First-principles data

| Crystal | Case | Functional | Remark | Initial-state contribution to the O 1s binding energy shift from the average over O atoms in the defect-free film [eV] | Initial-state contribution to the O 1s binding energy shift, referenced to the same atom with no defect present [eV] |
|---|---|---|---|---|---|
| a-InGaZnO4 obtained at a quenching rate of 3 K ps⁻¹ | O atom (bonded to 2 In, 1 Ga and 1 Zn; 3.12 Å from the defect) at an O vacancy holding one H (charge +1; as H on metal; the missing O was bonded to 2 In and 1 Ga; nearest metals Ga at 1.9 Å, In at 2.0 Å, In at 2.4 Å, Ga at 3.3 Å and Zn at 3.4 Å) | r²SCAN | not checked against measurements; a learned potential made the glass; without the cell's charged background, about 0.2 eV higher per unit of positive charge; with the core hole its sign may differ | 0.03 | 0.07 |